Q: What does MACE-MPA-0 (machine-learned potential) give for ordered Zn₀.₅Hg₀.₅Se₀.₅Te₀.₅ [P3m1, No. 156]?
A: The isotropic shear modulus μ (Hill approximation) is 14.79 GPa, the Young's modulus (Voigt–Reuss–Hill average) is 39.64 GPa, the elastic stiffness c11 is 60.71 GPa, the elastic stiffness c12 is 34.80 GPa, the elastic stiffness c13 is 26.80 GPa and the elastic stiffness c33 is 74.46 GPa.